ordered Ta₀.₄Nb₀.₆ (No. 139) was studied in r²SCAN, for the best-conducting or the mean polarisation, where its lowest plasmon energy (best-conducting or mean polarization) equals 13.64 eV.
Within r²SCAN, for the best-conducting or the mean polarisation, Bi3 Sn3 Sr2 (No. 166) is found to have a lowest plasmon energy (best-conducting or mean polarization) of 13.02 eV.
Mo1 Ta4 Te2 (No. 139) was studied in r²SCAN+rVV10, for the best-conducting or the mean polarisation, where its lowest plasmon energy (best-conducting or mean polarization) equals 21.10 eV.
Th2Te5 (I4/mmm) was studied in r²SCAN+rVV10, for the best-conducting or the mean polarisation, where its lowest plasmon energy (best-conducting or mean polarization) equals 1.48 eV.
Al1 Ca1 Zn1 (No. 74) was studied in r²SCAN, for the best-conducting or the mean polarisation, where its lowest plasmon energy (best-conducting or mean polarization) equals 12.86 eV.
Within r²SCAN, for the best-conducting or the mean polarisation, Al5 Au4 Zn3 (No. 215) is found to have a lowest plasmon energy (best-conducting or mean polarization) of 2.81 eV.
Ac1 S1 Te2 (No. 63) was studied in r²SCAN+rVV10, for the best-conducting or the mean polarisation, where its lowest plasmon energy (best-conducting or mean polarization) equals 3.39 eV.
As1 Se1 Th1 (No. 129) was studied in r²SCAN+rVV10, for the best-conducting or the mean polarisation, where its lowest plasmon energy (best-conducting or mean polarization) equals 17.50 eV.
Na6HgCd (Fm-3m) was studied in r²SCAN, for the best-conducting or the mean polarisation, where its lowest plasmon energy (best-conducting or mean polarization) equals 7.07 eV.
B2 Pt2 Rb1 (No. 139) was studied in r²SCAN, for the best-conducting or the mean polarisation, where its lowest plasmon energy (best-conducting or mean polarization) equals 11.93 eV.
Within PBE, for the best-conducting or the mean polarisation, Ni1 Rh1 Sc2 (No. 225) (wavelength: 800, thickness: 10) is found to have a lowest plasmon energy (best-conducting or mean polarization) of 10.72 eV.
Cu2 O3 Sr1 (No. 47) was studied in r²SCAN, for the best-conducting or the mean polarisation, where its lowest plasmon energy (best-conducting or mean polarization) equals 2.88 eV.
Within r²SCAN, for the best-conducting or the mean polarisation, B1 Na1 Pt1 (No. 55) is found to have a lowest plasmon energy (best-conducting or mean polarization) of 16.70 eV.
Ca1 Cu2 Zn3 (No. 191) (wavelength: 555, thickness: 10) was studied in PBEsol, for the best-conducting or the mean polarisation, where its lowest plasmon energy (best-conducting or mean polarization) equals 11.61 eV.
Within r²SCAN, for the best-conducting or the mean polarisation, Pt1 S1 Sb1 (No. 31) (remark: above a zero of ε1 at 1.36 eV that is too damped to count) is found to have a lowest plasmon energy (best-conducting or mean polarization) of 18.78 eV.
Within r²SCAN+rVV10, for the best-conducting or the mean polarisation, Cu1 Si1 Zr1 (No. 62) (remark: above a zero of ε1 at 0.78 eV that is too damped to count) is found to have a lowest plasmon energy (best-conducting or mean polarization) of 17.97 eV.